Simulation summary

HSE06 hybrid DFT gives LaYPt₄Ni₆ (Immm, no. 71) (spins ferromagnetic) a calculated energy band gap of 0.00 eV.